Calculations on PbHgIn2Se4 [I222] with HSEsol yield a D<sub>calc</sub> of 7.84 g/cm3 and an energy relative to competing phases of 145 meV/atom.
Calculations on monoclinic Ba<sub>2</sub>TcO<sub>3</sub>(OH)<sub>2</sub> [P2/m] with r²SCAN yield a computed electronic band gap of 1.58 eV.
Calculations on triclinic Cr<sub>2</sub>XeF<sub>10</sub> [P-1] with r²SCAN+U+rVV10 (remark: the magnetic order is undecided) yield a largest local moment of 1.57 μ_B, a magnetisation μ<sub>0M</sub> of 0.12 T and a ferromagnetic stabilization energy relative to the lowest competing magnetic order of -1 meV per magnetic atom.
With r²SCAN, we obtain for tetragonal TaReN [P4/nmm] a net magnetic moment μ of 0.00 μ_B/atom.
With r²SCAN+U, we obtain for tetragonal NaFeF<sub>4</sub> (sodium tetrafluoroferrate(III)) [I4<sub>1</sub>/a] a largest local moment of 3.94 μ_B, a magnetisation μ<sub>0M</sub> of 0.00 T and a ferromagnetic stabilization energy relative to the lowest competing magnetic order of -10 meV per magnetic atom.
With r²SCAN, we obtain for CsNiF4 [Pbam] a V/N of 15.4 Å³ per atom.
Calculations on tetragonal LiLuSe<sub>2</sub> [I4<sub>1</sub>/amd] with HSE yield a net magnetic moment μ of 0.00 μ_B/atom.
Calculations on orthorhombic NaGe<sub>2</sub>N<sub>3</sub> [Cmc2<sub>1</sub>] with HSE yield a V/N of 12.2 Å³ per atom.
With r²SCAN+U, we obtain for orthorhombic SrFeO<sub>2</sub>Cl [Cmcm] a largest local moment of 3.83 μ_B, a magnetisation μ<sub>0M</sub> of 0.00 T and a ferromagnetic stabilization energy relative to the lowest competing magnetic order of -194.4 meV per magnetic atom.
With HSE, we obtain for tetragonal WOBr<sub>3</sub> (tungsten(V) oxytribromide) [P4<sub>2</sub>/mnm] a computed electronic band gap of 1.02 eV.
Calculations on tetragonal Sr<sub>2</sub>MnO<sub>4</sub> [I4/mmm] with r²SCAN yield a net magnetic moment μ of 0.00 μ_B/atom.
With optB86b-vdW, we obtain for tetragonal ordered In<sub>0.5</sub>Al<sub>0.5</sub>I<sub>2</sub> [I4<sub>1</sub>/a] a net magnetic moment μ of 0.00 μ_B/atom.
Calculations on monoclinic CoMnIn<sub>2</sub>O<sub>6</sub> [P2<sub>1</sub>/c] with r²SCAN+U yield a D<sub>calc</sub> of 6.89 g/cm3 and an energy relative to competing phases of 52 meV/atom.
Calculations on tetragonal Na<sub>4</sub>SnSe<sub>4</sub> [P-42<sub>1</sub>c] with r²SCAN+rVV10 yield a net magnetic moment μ of 0.00 μ_B/atom.
With GGA-PBE, we obtain for MgRhB [P-62m] a net magnetic moment μ of 0.00 μ_B/atom.
Calculations on cubic CsTlSe [F-43m] with HSE yield a computed electronic band gap of 1.90 eV.